DFT results

monoclinic hafnium oxide [P2_1/c, #14], defect pair of interstitial Cu and substitutional Ca on the Hf site (Cu_i–Ca_Hf), charge +1 by r²SCAN (remark: such values missed their lab check, which had only other elements) -> initial-state Hf 4f BE shift vs. pristine bulk (one atom, 3.1 Å from defect center) 0.37 eV, initial-state Hf 4f BE shift vs. pristine bulk (one atom, 3.4 Å from defect center) 0.41 eV, initial-state Hf 4f BE shift vs. pristine bulk (one atom, 3.9 Å from defect center) 0.45 eV